Calculated properties

Zr2TaNbN4 in P-6m2, +1.5% biaxial strain in the (11-20) plane / r²SCAN / calculated energy gap: 0.00 eV
monoclinic GeSiO₄ in C2, No. 5 / PW91 / calculated energy gap: 3.94 eV
AgLiTa2O6 in Cmmm / GW (G0W0 from PBE) / calculated energy gap: 2.97 eV
RbAgSe in F-43m / SCAN / calculated energy gap: 0.68 eV
CsKF2 in P4/mmm, on the lattice of CsRbF2 / HSE06@PBE / calculated energy gap: 6.94 eV
hexagonal HfWN₂ in P6̄, No. 174, under biaxial strain of -0.75% in the (0001) plane / GGA-PBE / calculated energy gap: 0.00 eV
rhombohedral SiGe in R3m, No. 160 / DFT-LDA / calculated energy gap: 0.43 eV; vs experiment: Si0.5Ge0.5 (alloy, amorphous): optical gap = 1.45 eV (film, hydrogenated a-Si,Ge:H, about 50 at.% Ge, glow discharge, Tauc plot)
rhombohedral HfSiC₂ in R3m, No. 160, under biaxial strain of +2.25% in the (0001) plane / HSE06@PBE / calculated energy gap: 2.14 eV
trigonal Zn₄S₃Se in P3m1, No. 156 / GLLB-SC / calculated energy gap: 2.56 eV
orthorhombic Si₄C₃Ge in Pmm2, No. 25, pressurized to 4 GPa / DFT-LDA / calculated energy gap: 0.00 eV
monoclinic InGaTeSe in P2/m, No. 10, -0.8% uniaxial strain parallel to [001] / GGA-PBE / calculated energy gap: 0.00 eV
trigonal Sn₂SiGe₃ in P3m1, No. 156 / r²SCAN / calculated energy gap: 0.00 eV